Computed values

| crystal | case | functional | spin moment inside the atomic spheres of the oxygen at 5.89 fs [μ_B] | spin moment inside the atomic spheres of the oxygen at 12.62 fs [μ_B] | spin moment inside the atomic spheres of the oxygen at 19.97 fs [μ_B] | spin moment inside the atomic spheres of the oxygen at 32.21 fs [μ_B] | spin moment inside the atomic spheres of the oxygen at 47.99 fs [μ_B] | spin moment inside the atomic spheres of the oxygen at 68.99 fs [μ_B] |
|---|---|---|---|---|---|---|---|---|
| fluorinated bixbyite In2O3(111), with 10.1 F per nm² | recoil ejection of O from the surface, O sitting 1.27 Å below the top atom, 3-fold coordinated to substrate In, one run after a 7.199 eV kick straight out along the normal, lateral cell area 1.78 nm², 0 K | r²SCAN molecular dynamics | 0.00 | 0.00 | 0.57 | 1.25 | 1.38 | 1.49 |